DFT results

Crystal, Space group, Functional, Result
Pb3MgSe3Te, #160, HSE06, calculated VBM–CBM gap 1.70 eV
Al4GaSb5, #8, PBEsol, longitudinal sound speed in the polycrystalline material 4.540 km/s; shear sound speed (polycrystalline) 2.559 km/s; Debye temperature from elastic constants 275.7 K